Simulation summary

Compound	Symmetry	Case	Theory	Remark	CBM effective mass [m₀]
tetragonal Ba2ZrTiO6	P4/mmm	shear strain of +2.4% between the [100] and [001] directions	PBEsol	-	0.67
tetragonal GaBP2	P-4m2	-	r²SCAN+rVV10	-	0.26
cubic KLaZr2O6	Fm-3m	-	PBE	doubtful	2.96
monoclinic ZnAl2P2I2	C2	-1% biaxial strain parallel to (001)	PBE	-	0.47
orthorhombic Hf3ZrO8	Amm2	-2.4% uniaxial deformation along [010], cell otherwise fixed	PBEsol	doubtful: the result may have an error that comes from the set-up or the analysis	0.96
orthorhombic GaAl2N3	Immm	-0.8% [100] uniaxial strain	PBEsol+D3(BJ)	-	0.38
h-BN	-	P = 4.5 GPa	GFN1-xTB (tight binding)	-	0.49
monoclinic SnWO5	Pm	shear strain of +5.4% between the [100] and [010] directions	LDA	doubtful: the cells may differ in a second way, such as a distortion that only some of them made, so their differences needn't come from the stated change	0.51